{"formula": "tetragonal MgAs₄ (100) with an AlB2-type YSi₂ (101̄1) overlayer", "xc": "r2SCAN+rVV10 with HSE06 band edges", "remark": "this method failed a lab check: a barrier's change between two metals on one substrate", "Schottky barrier Φn [eV]": 0.989, "Schottky barrier Φp [eV]": 0.414}
{"formula": "CaGa₂Sb₂O₇", "sg": "R32, #155", "xc": "derived from HSE06 and from an estimate of the branch point (r2SCAN)", "EBP − E_CBM (shifted) [eV]": -1.934}
{"formula": "orthorhombic Sc₂Te₃ (001)/cubic Xe (100), fit 2", "xc": "r2SCAN+rVV10 with HSE06 band edges", "hole barrier from Sc₂Te₃ into Xe [eV]": 3.60, "electron barrier from Xe into Sc₂Te₃ [eV]": -3.04}
{"formula": "I4/mmm MoSi2(101) on I4/mmm Bi2O2Te(101)", "xc": "r2SCAN+rVV10", "remark": "this method failed a lab check: work of separation", "ideal work of separation (W_sep) [J/m2]": 1.52}
{"formula": "fcc Ag (100)/orthorhombic Sr₃P₄ (010)", "xc": "r2SCAN+rVV10", "minimum interfacial distance [Å]": 2.58, "interfacial dipole [eV]": 1.54}
{"formula": "TiO₂ (110) (P4₂/mnm)/tetragonal ScVO₄ (101), fit 3", "xc": "r2SCAN+rVV10 with HSE06 band edges", "hole barrier from TiO₂ into ScVO₄ [eV]": 0.178, "electron barrier from ScVO₄ into TiO₂ [eV]": -0.587}
{"formula": "Ba3ZnTa2O9", "sg": "P-3m1", "xc": "DFT-r2SCAN", "magnetization M [μ_B/atom]": 0.00}
{"formula": "LaOBr/BiITe heterobilayer", "xc": "r2SCAN+rVV10 with HSE06 band edges", "electron barrier from BiITe into LaOBr [eV]": 2.23}
{"formula": "I-43d Y2C3(110) on Pm-3m RuAl(110)", "xc": "r2SCAN+rVV10", "ideal work of separation (W_sep) [J/m2]": 2.80, "minimum interfacial distance [Å]": 1.90, "work function of Y₂C₃ minus that of RuAl [eV]": -1.84}
{"formula": "In (101)/B-type pentoxide-type Ta₂O₅ (100) stack", "xc": "r2SCAN+rVV10", "interface distance d_int [Å]": 2.45}
{"formula": "rhombohedral LiCoO₂ (0001)/hexagonal WSe₂ (0001)", "xc": "r2SCAN+rVV10 with HSE06 band edges", "hole barrier from LiCoO₂ into WSe₂ [eV]": -0.539, "electron barrier from WSe₂ into LiCoO₂ [eV]": 2.30}
{"formula": "Li (110)/rock salt-type SrO (001) stack", "xc": "r2SCAN+rVV10", "remark": "this method failed a lab check: a work of adhesion's change between two substrates", "separation work [J/m2]": 0.920, "work of adhesion (capped at twice the metal surface energy) [J/m2]": 0.922, "Young–Dupré contact angle [deg]": 46.9}
{"formula": "rock-salt MgO (100) with a cubic LaTe (100) overlayer", "xc": "r2SCAN+rVV10 with HSE06 band edges", "remark": "this method failed a lab check: a barrier's change between two metals on one substrate", "Schottky barrier Φn [eV]": 2.41, "Schottky barrier Φp [eV]": 4.28}
{"formula": "orthorhombic Ag₂SO₄ (011)/cubic CoAl₂O₄ (110)", "xc": "r2SCAN+rVV10", "ideal work of separation (W_sep) [J/m2]": 1.42, "minimum interfacial distance [Å]": 1.90, "interfacial dipole [eV]": -0.922}
{"formula": "cubic SrTiO₃ (100)/cubic CaO (100)", "xc": "r2SCAN+rVV10 with HSE06 band edges", "hole barrier from SrTiO₃ into CaO [eV]": 0.350, "electron barrier from CaO into SrTiO₃ [eV]": -1.63}
{"formula": "P63mc BeO(11-20) on I41/a CaZnF4(101)", "xc": "r2SCAN+rVV10 with HSE06 band edges", "hole barrier from BeO into CaZnF₄ [eV]": 2.39, "electron barrier from CaZnF₄ into BeO [eV]": 4.16}
{"formula": "monolayer MoSSe (Se side down) on Tl(10-10)", "xc": "r2SCAN+rVV10", "work per unit area to rigidly separate the interface [J/m2]": 0.418, "vertical distance between the monolayer and the surface [Å]": 3.07, "work function Φ of the contact [eV]": 3.65, "vacuum level shift on adding the 2D layer [eV]": 1.21}
{"formula": "rhombohedral InF₃ (0001)/cubic Si (111)", "xc": "r2SCAN+rVV10", "minimum interfacial distance [Å]": 1.61}
{"formula": "tetragonal Cu₂CdSnS₄ (001)/stannite Ag₂ZnSnS₄ (001)", "xc": "r2SCAN+rVV10 with HSE06 band edges", "hole barrier from Cu₂CdSnS₄ into Ag₂ZnSnS₄ [eV]": 0.382, "electron barrier from Ag₂ZnSnS₄ into Cu₂CdSnS₄ [eV]": 0.127}
{"formula": "Fm-3m ThSe(100) on Pnma SnS(100)", "xc": "r2SCAN+rVV10", "remark": "this method failed a lab check: work of separation", "ideal work of separation (W_sep) [J/m2]": 0.584}
{"formula": "orthorhombic CsCuO (010)/hexagonal WSe₂ (0001), fit 2", "xc": "r2SCAN+rVV10 with HSE06 band edges", "hole barrier from CsCuO into WSe₂ [eV]": 0.748, "electron barrier from WSe₂ into CsCuO [eV]": 1.52}
{"formula": "ZrS₂ monolayer contacted by Rh (111)", "xc": "r2SCAN+rVV10 with HSE06 band edges", "remark": "the sheet didn't stay whole; this method failed a lab check: a barrier's change between two contacts, against spectra", "Schottky barrier Φn [eV]": 0.864, "Schottky barrier Φp [eV]": 1.12}
{"formula": "ErSi/CdS (101̄0) Schottky junction", "xc": "r2SCAN with HSE06 band edges", "remark": "this method failed a lab check: a barrier's change between two contacts on one III–V crystal; this method failed a lab check: a barrier's change between two nitrides or other such compounds on Si or Ge; 4f levels left out", "Schottky barrier Φn [eV]": 0.179, "Schottky barrier Φp [eV]": 1.98}
{"formula": "Zr4N3", "sg": "C2/m", "xc": "DFT-r2SCAN", "shear elastic modulus [GPa]": 111, "modulus of elasticity [GPa]": 284}
{"formula": "cubic LaZn (110)/tetragonal InGaSb₂ (100) [zincblende (110)]", "xc": "r2SCAN+rVV10", "minimum interfacial distance [Å]": 2.64, "interfacial dipole [eV]": -1.24}
{"formula": "rhombohedral LaCuO₂ (011̄2) with a hexagonal Mg (101̄1) overlayer", "xc": "r2SCAN+rVV10 with HSE06 band edges", "remark": "this method failed a lab check: a barrier's change between two metals on one substrate", "Schottky barrier Φn [eV]": 0.905, "Schottky barrier Φp [eV]": 2.91}
{"formula": "hexagonal MoTe₂ (0001)/monoclinic Cu₂SiS₃ (010)", "xc": "r2SCAN+rVV10 with HSE06 band edges", "hole barrier from MoTe₂ into Cu₂SiS₃ [eV]": 0.899, "electron barrier from Cu₂SiS₃ into MoTe₂ [eV]": -0.398}
{"formula": "W₀.₅Mo₀.₅Se₂/WSeS heterobilayer", "xc": "r2SCAN+rVV10", "interfacial binding energy (Eb) [meV/Å^2]": 17.5, "vertical distance between the layers [Å]": 3.47, "interfacial dipole [eV]": -0.0279}
{"formula": "tetragonal ZnGa₂Te₄ (100) with a fcc Ag (100) overlayer", "xc": "r2SCAN+rVV10 with HSE06 band edges", "remark": "this method failed a lab check: a barrier's change between two metals on one substrate", "Schottky barrier Φn [eV]": 0.789, "Schottky barrier Φp [eV]": 0.750}
{"formula": "hexagonal BN (0001)/tetragonal CaMoO₄ (101)", "xc": "r2SCAN+rVV10", "ideal work of separation (W_sep) [J/m2]": 0.371, "minimum interfacial distance [Å]": 2.34, "interfacial dipole [eV]": -0.0819}
{"formula": "rhombohedral NaNO₃ (0001)/rhombohedral GaF₃ (0001)", "xc": "r2SCAN+rVV10 with HSE06 band edges", "hole barrier from NaNO₃ into GaF₃ [eV]": 3.26, "electron barrier from GaF₃ into NaNO₃ [eV]": 0.631}
{"formula": "orthorhombic BaSiN₂ (010) with a bcc Nb (110) overlayer", "xc": "r2SCAN+rVV10 with HSE06 band edges", "remark": "this method failed a lab check: a barrier's change between two metals on one substrate", "Schottky barrier Φn [eV]": 3.70, "Schottky barrier Φp [eV]": 0.438}